Simulation summary

At the DFT-HSE06 level, CaO4Tm2 (space group Pnma) shows a formation energy per atom of -3.52 eV atom⁻¹.